First-principles data

ZrTa2TiSi2 (Cm)
functional: MACE-MPA-0 (machine-learned potential)
formation enthalpy: -0.61 eV/atom

WAgNi4 (F-43m)
functional: optB88-vdW
formation enthalpy: 0.13 eV/atom

AgLaSn (P63/mmc)
functional: optB88-vdW
remark: doubtful: it includes the strain energy of another functional's geometry
formation enthalpy: -0.56 eV/atom

IrNiCuAl3 (P4mm)
functional: r²SCAN
formation enthalpy: -0.66 eV/atom

Rh3Al2In (P4/mmm)
functional: r²SCAN
formation enthalpy: -0.94 eV/atom

Zr2Ta3Ir (R-3m)
functional: MS-PBEl
formation enthalpy: -0.42 eV/atom

SrP3 (C2/m)
functional: HSE06
formation enthalpy: -0.72 eV/atom

Si3CO8 (P1)
functional: r²SCAN
formation enthalpy: -2.41 eV/atom

Ta2HfB6 (P6/mmm)
functional: mBEEF
formation enthalpy: -0.74 eV/atom

Na2HgSiTe4 (I-42m)
functional: MS2
formation enthalpy: -0.40 eV/atom

Mg3Zn3GeS8 (C2/m)
functional: SevenNet-0 (machine-learned potential)
formation enthalpy: -0.83 eV/atom

Ru2Pd4NiPtGe4 (I-42m)
functional: PBEsol
formation enthalpy: -0.31 eV/atom

InAl3P2Sb2 (R3m)
functional: PBEsol
formation enthalpy: -0.22 eV/atom

NaLi2AgSr2S4 (Cm)
functional: r²SCAN
formation enthalpy: -1.63 eV/atom

HfTaB4 (Pmmm)
functional: mBEEF
formation enthalpy: -0.81 eV/atom

TiRuNiAl (F-43m)
functional: RPA@PBEsol
remark: doubtful: it includes the strain energy of another functional's geometry
formation enthalpy: -0.66 eV/atom